First-principles data

formula; symmetry; case; method; energy liberated on incorporation of H₂O [eV per molecule]; H₂O mass uptake (step 1) [%]; energy liberated on incorporation of O₂ [eV per molecule]; O₂ mass uptake (step 1) [%]
Cs₃Rb₄GdO₅; P1; species: H2O O2; DFT (r2SCAN); 2.78; 2.8; 2.64; 2.5